Simulation summary

Calculations on the lanthanum bismuth telluride La2BiTe in Cmme (+1.5% biaxial strain in the (001) plane) with HSE06 hybrid DFT yield a density of states within about 0.4 eV of the Fermi level of 0.408 states/eV per atom, an energy relative to the unstrained cell of 4.817 meV/atom and a mean in-plane stress, positive in tension of 1.432 GPa.
Calculations on InGeTe4 in Cmc2_1 (at 1.5 GPa) with rev-vdW-DF2 yield a density of states within about 0.4 eV of the Fermi level of 0.518 states/eV per atom.
Calculations on CrW4NbTiTa in Cm with GGA-PBEsol yield a density of states within about 0.4 eV of the Fermi level of 0.860 states/eV per atom.
With r2SCAN meta-GGA, we obtain for Y6CAs2S3 in C2/m (on the lattice of Y6CP2S3) a density of states within about 0.4 eV of the Fermi level of 0.246 states/eV per atom.
With GGA-PBEsol, we obtain for Ni6Au2Sn4BiSb in P1 a density of states within about 0.4 eV of the Fermi level of 0.503 states/eV per atom.
With GGA-PBEsol, we obtain for the hafnium oxide Hf3O in P-31c a density of states within about 0.4 eV of the Fermi level of 0.437 states/eV per atom.
Calculations on Mg2Cu3ZnO6 in Pm with r2SCAN+rVV10 (remark: doubtful: a missing or small moment may come from starting with too little spin, or none) yield a density of states within about 0.4 eV of the Fermi level of 0.269 states/eV per atom.
Calculations on FeCu2 in P21/m (+3% shear strain between [100] and [010]) with r2SCAN meta-GGA (remark: not the ground state) yield a density of states within about 0.4 eV of the Fermi level of 0.706 states/eV per atom and a largest spin moment on one atom of 2.899 μB.
With r2SCAN meta-GGA, we obtain for U4ReOsAl6 in P-3m1 a density of states within about 0.4 eV of the Fermi level of 0.827 states/eV per atom, a spin polarisation near the Fermi level of 59.83 % and a largest spin moment on one atom of 2.358 μB.
Calculations on Nb10Pb7 intermetallic in P-31m (-2.4% biaxial strain in the (0001) plane, other dimensions held) with r2SCAN meta-GGA yield a density of states within about 0.4 eV of the Fermi level of 0.595 states/eV per atom, an energy relative to the unstrained cell of 23.52 meV/atom and a mean in-plane stress, positive in tension of -7.911 GPa.
With rev-vdW-DF2, we obtain for InB7P6As2 in P3m1 (+0.8% biaxial strain in the (0001) plane) a density of states within about 0.4 eV of the Fermi level of 0.121 states/eV per atom, an energy relative to the unstrained cell of 1.788 meV/atom and a mean in-plane stress, positive in tension of 2.690 GPa.
With r2SCAN meta-GGA, we obtain for Sc5YSiSe3S2 in Cm a density of states within about 0.4 eV of the Fermi level of 0.440 states/eV per atom.